Within DFT-PBEsol, NbHf₂CN₂ [I4mm] is found to have a DOS near EF (about ±0.2 eV) of 0.290 states/eV per atom, a Hill shear modulus of 180.0 GPa, an E_Hill of 447.5 GPa, a stiffness matrix element C11 of 515.8 GPa, a stiffness matrix element C12 of 256.1 GPa and a stiffness matrix element C13 of 110.8 GPa.
NbVCO [P3m1] was studied in PET-MAD-S 1.6 (machine-learned potential), where its lowest ω_opt(Γ) (< 0 if imaginary) equals 156.3 cm-1.